According to DFT (LDA), Bi at the Ti position in L12 titanium trialuminide (No. 221) (1 out of 8) has a density of states within about 0.4 eV of the Fermi level of 0.590 states/eV per atom.
According to DFT-r2SCAN, the neutral vanadium vacancy in WV₂CrN₄ (No. 187) (cell size N_atoms = 32) (remark: doubtful) has a density of states within about 0.4 eV of the Fermi level of 0.315 states/eV per atom, a net spin moment of the cell of 0.039 μB and a largest spin moment on one atom of 1.880 μB.
According to DFT-r2SCAN, the neutral Ge vacancy (5-fold site) in Pt₄La₃Ge₄ (No. 71) (cell size N_atoms = 33) has a density of states within about 0.4 eV of the Fermi level of 0.589 states/eV per atom.
At the DFT-r2SCAN level, Ni₂Co₅Mn₃ (No. 99) (remark: not the ground state) shows a density of states within about 0.4 eV of the Fermi level of 0.709 states/eV per atom, a spin polarisation near the Fermi level of -47.12 % and a largest spin moment on one atom of 3.528 μB.
At the HISS level, HfNbTi2O8 (Pmm2) shows a density of states within about 0.4 eV of the Fermi level of 0.197 states/eV per atom.
At the HSE12s level, Pt₄HfScSi₂ (No. 38) shows a density of states within about 0.4 eV of the Fermi level of 0.242 states/eV per atom.
According to MS2, HfV (Pm-3m) has a density of states within about 0.4 eV of the Fermi level of 0.778 states/eV per atom, a spin polarisation near the Fermi level of -38.44 % and a largest spin moment on one atom of 1.958 μB.
At the optB88-vdW level, Fe₃MnN₄ (No. 121) shows a density of states within about 0.4 eV of the Fermi level of 0.791 states/eV per atom.